one Mn atom on free-standing monolayer 1T-PtS2 with one S vacancy in the upper face was studied in RPBE on r2SCAN+rVV10 geometries (remark: the same calculation in r2SCAN+rVV10 missed its lab check), where its saddle-point energy for permeation relative to the free atom equals -1.21 eV and its relative energy of the pass-through transition state (zero: adatom on pristine sheet) equals 1.06 eV.

Within r2SCAN, the Cu-doped (20-21)[1-210] symmetric tilt GB in hcp Ru (substituting for Ru 2.2 Å from the boundary plane, one solute atom per 0.72 nm²) (remark: this method missed its lab check) is found to have an energy of the segregated solute minus that of the solute on a substitutional site in bulk Ru of -0.31 eV.

One CO molecule in a-SiO2 with a low mass density (at one cell's bottleneck, in a ring of 9 Si and 9 O atoms, centred 2.6 Å from the nearest atom of the undisturbed glass, closest contact C to O 2.75 Å, at the transition state) was studied in r2SCAN+rVV10 (remark: the glass is a bond-switching model), where its harmonic wavenumber ν̃ of the highest-frequency guest mode in a rigid glass matrix equals 2180 1/cm, its 2nd highest harmonic frequency of the guest (host atoms fixed) equals 190 1/cm, its 3rd highest harmonic vibrational wavenumber of the guest in the rigid glass equals 180 1/cm, its 4th highest harmonic eigenfrequency of the guest with the glass immobilised equals 80 1/cm and its 5th highest harmonic eigenfrequency of the guest with the glass immobilised equals 40 1/cm.

the gas-phase dissociation InMe(OtBu)⁻ → InMe⁻ + OtBu was studied in ωB97M-V//ωB97X-D3(BJ) (remark: not checked against measurements), where its D(0 K) equals 3.59 eV.

Within transition-state theory on r2SCAN+rVV10, the reaction Mo(PhEt)2 → Mo(PhEt)* + PhEt* (Mo(PhEt)2 = bis(ethylbenzene)molybdenum) at a full inhibitor layer of 3-hexyne (bound by hexyne → C6H9* + ½ H2; 3.3 per nm²) on clean Mo(110) surface (1.54 nm² cell, gas at 10 Pa) (remark: not checked against measurements; a surface atom is drawn up, over an unknown barrier; from a constrained structure, not a true saddle; its electronic state is in doubt; the inhibitors move aside, over an unknown barrier; with estimated vibrations) is found to have a lg(A/s⁻¹) for the forward reaction of the adsorbed reactant, T = 250 °C of 13.7 and a log10 of the rate constant from the adsorbed state in s⁻¹ at 250 °C of -68.9.

C at the coincidence interface of Mo(110) with bcc Ta(110) (most stable interstitial site, one solute atom per 0.63 nm², matched at 9:8 surface cells, rotated by 19.5°, Ta strained by 1.1% and 1.1%) was studied in r2SCAN (remark: not checked against measurements; an idealized interface, with no sites tried inside the Ta; an atom of the conductor has entered the other material), where its segregation energy relative to an interstitial site in bulk Mo (negative = favorable segregation) equals -1.41 eV.

polar orthorhombic (Pca21) HfO2 with Mg on 3.12% of the cation sites and compensating vacancies on 1.56% of the O sites ((111) film at +1% biaxial strain, one quasi-random Hf31MgO63 cell, uniform polarization reversal with oxygen crossing the cation planes, through Pbcm) was studied in r2SCAN (remark: not checked against measurements), where its ferroelectric switching barrier equals 176.3 meV per formula unit, its end-point energy difference of the switching path (final minus initial) at fixed dopant arrangement equals -0.9 meV per formula unit and its Ps = ΔP/2 along the c axis equals 69.6 μC/cm².

Within r2SCAN with semicore states, a Zn atom (bonded to 4 O at 1.99 to 2.02 Å) in amorphous InGaZnO4 (defect-free, quenched sample 7) (remark: such values missed their lab check; a learned potential made the glass) is found to have a ⁶⁷Zn quadrupolar coupling constant C_Q of 16.8 MHz.

B migration by the vacancy mechanism in 4H-SiC in P63mc (path: the lowest for long-range travel within one plane, on Si's site, paired with a vacancy of Si, charge 0) was studied in r2SCAN (remark: not checked against measurements), where its migration energy barrier equals 6.36 eV.

a free-standing rutile (P42/mnm) TiO2(100) slab with 5 cation layers (bare) was studied in r2SCAN+rVV10 (remark: not checked against measurements), where its effective co-ordination number of cation layer 1, counting inwards from each face and averaging the two equals 4.5, its effective co-ordination number of cation layer 2, counting inwards from each face and averaging the two equals 5.8 and its effective co-ordination number of cation layer 3, counting inwards from each face and averaging the two equals 5.9.

An O atom (bonded to 2 Ga and 1 Zn; 3.08 Å from the defect) at an O vacancy holding one H (charge -1; as H on metal; the missing O was bonded to 1 In, 2 Ga and 1 Zn; nearest metals Ga at 1.7 Å, Ga at 1.7 Å, Zn at 1.9 Å, In at 2.6 Å and Ga at 3.2 Å) in amorphous In-Ga-Zn-O (In:Ga:Zn = 1:3:6) was studied in r2SCAN (remark: not checked against measurements; a learned potential made the glass; metals trap two of the electrons, and in HSE06 such forms are almost never as stable as charge +1; without the cell's charged background, about 0.2 eV higher per unit of positive charge; with the core hole its sign may differ), where its O 1s XPS binding energy shift (initial-state approximation) referenced to the mean of all O sites in the defect-free film equals -0.31 eV and its initial-state oxygen 1s core-electron binding energy minus that of the same atom without the defect equals -0.23 eV.

the homogeneous gas-phase protolytic reaction between MoO2Br2 and HCl producing MoO2BrCl and HBr was studied in ωB97X-D3(BJ), where its reacting Mo-Br bond length in reactant 1 equals 2.38 Å, its Mayer bond order (MBO) of the reactive Mo–Br bond in the first reactant equals 1.03, its Hirshfeld charge of Mo in the first reactant equals 0.83 e, its bond distance d(H–Cl) (reactant 2, reacting bond) equals 1.28 Å and its Mayer bond order in reactant 2 of the H–Cl bond involved in the reaction equals 0.99.

Within transition-state theory on optB88-vdW//r2SCAN+rVV10, the reaction O-H* + MoCl5 → O-MoCl4* + HCl at a full inhibitor layer of butanethiol (bound by BuSH + OH* → C4H9S* + H2O; 3.3 per nm²), less one molecule per cell, on amorphous HfO2 with 6.7 OH per nm² (1.19 nm² cell, gas at 10 Pa) (remark: not checked against measurements; one patch of a glass that a learned potential made; with estimated vibrations) is found to have a log10 of the site-normalised net rate (s⁻¹) at 250 °C, parallel reactions not considered of 4.1, a log10 of the site-normalised net rate (s⁻¹) at 400 °C, parallel reactions not considered of 4.1 and a log10 of the site-normalised net rate (s⁻¹) at 550 °C, parallel reactions not considered of 4.0.

Within r2SCAN, an O atom (bonded to 2 In and 2 Zn at 1.97 to 2.15 Å) in amorphous In-Zn oxide (In:Zn = 1:1) (defect-free, quenched sample 4) (remark: such values missed their lab check; a learned potential made the glass; the sign means little, as η is near 1) is found to have a ¹⁷O NMR quadrupolar coupling parameter C_Q of 3.08 MHz and an asymmetry ηQ of the quadrupole coupling tensor of 0.95.

Within PBEsol ΔSCF on HSE06 geometries, a Si atom (bonded to 3 O at 1.67 to 1.78 Å and 2 C at 1.95 to 2.09 Å; bonded to the added C; 1.2 Å into the amorphous SiO2 from the interface at the C face (000-1) of 4H-SiC) at interstitial C (charge -1; spin moment 1 μB; 0.4 Å into the amorphous SiO2 from the interface at the C face (000-1) of 4H-SiC) in a stack of 4H-SiC with SiO2 films on its polar faces (model 3) (remark: atoms' shifts narrowly missed their lab check; one small model of the interface; a lower structure may be missing; the frozen core made Si's shifts 12% too large in test molecules; not converged with the cell's size) is found to have a Si 2p ΔBE, initial-state part (with defect minus without, same atom) of -0.80 eV.

Within ωB97X-D3(BJ), gaseous WO2(OH)(OtBu)⁻ (doublet, anion of: (tert-butoxo)(hydroxo)dioxotungsten) is found to have a sum of Hirshfeld spin populations on O and H of the hydroxo ligand of 0.06 and a Hirshfeld spin population of the tert-butoxy group of 0.10.

Within HSE06-D3(BJ)//r2SCAN+rVV10, the reaction Zn(CF3COO)* + F* + CF3COOH(g) → Zn(CF3COO)2* + HF(g) at a top Zn atom (originally bonded to 4 F and 1 O) on fluorinated ZnO(10-10) in the wurtzite structure, 11.9×10¹⁴ F/cm² (1.34 nm² cell) (remark: not checked against measurements; the surface is metastable, as it has a lower form) is found to have a reaction energy of the ligand uptake step of -0.82 eV.

Within r2SCAN, a defect pair of sulfur replacing oxygen and an oxygen monovacancy (S(O)–V(O)) in beta-Ga2O3 (charge +2, on the O site with 4 Ga at 1.87 to 2.07 Å and the O site with 3 Ga at 1.84 to 1.94 Å) is found to have a net Bader charge of one gallium atom located 1.8 Å from the centre of the defect of 1.81 e, a net Bader charge of one oxygen atom located 2.4 Å from the centre of the defect of -1.30 e, a net Bader charge of one oxygen atom located 2.7 Å from the centre of the defect of -1.30 e, a net Bader charge of one gallium atom located 2.7 Å from the centre of the defect of 1.95 e, a net Bader charge of one oxygen atom located 2.8 Å from the centre of the defect of -1.26 e and a net Bader charge of one gallium atom located 2.8 Å from the centre of the defect of 1.89 e.

the gas-phase dissociation SMe⁺ → H2CS + H⁺ (parent molecule: methanethiyl radical) was studied in ωB97M-V//ωB97X-D3(BJ) (remark: not checked against measurements), where its D(0 K) equals 6.49 eV.

An O atom (bonded to 1 In and 3 Zn; 2.63 Å from the defect) at an O vacancy (charge +2; the missing O was bonded to 3 In and 1 Zn; nearest metals In at 2.0 Å, In at 2.2 Å, In at 2.6 Å, Zn at 2.8 Å and Zn at 2.9 Å) in amorphous ternary oxide containing indium and zinc in a mole ratio of 1 to 3 was studied in r2SCAN (remark: such values missed their lab check; a learned potential made the glass; includes a lasting rearrangement of the glass), where its ¹⁷O NMR quadrupolar coupling parameter C_Q equals 2.58 MHz and its asymmetry ηQ of the quadrupole coupling tensor equals 0.13.

Within harmonic transition-state theory on rev-vdW-DF2, CHCHCC* → C2H2* + C2* on Si-terminated CoSi2(111) (remark: this method missed its lab check on barriers) is found to have a log10 of the forward rate constant in s⁻¹ at 200 °C of 2.5, a log10 of the forward rate constant in s⁻¹ at 300 °C of 4.3, a log10 of the forward rate constant in s⁻¹ at 400 °C of 5.6 and a log10(k_rev/s⁻¹) at 300 °C, per site at unit coverages of 5.2.

Within PBE0-D3(BJ)//ωB97X-D3(BJ), the gas-phase electron-impact dissociative ionization e + ReO3(NH2) → ReO2(NH2)⁺ + O + 2e (remark: not checked against measurements) is found to have a thermochemical threshold at 0 K of 14.72 eV.

MgAg2Cd in Fm-3m was studied in HSE06 (remark: not checked against measurements), where its ρ₀λ product (constant mean free path approximation) equals 9.33 ×10⁻¹⁶ Ω m².

the gas-phase ion-pair formation e⁻ + PGMEA → CH3OCH2CH(CH3)OCO⁺ (as loosely held pieces) + CH3⁻ + e⁻ (parent molecule: 1-methoxy-2-propyl acetate) was studied in PBE0-D3(BJ)//ωB97X-D3(BJ) (remark: not checked against measurements), where its thermochemical threshold at 0 K equals 9.97 eV.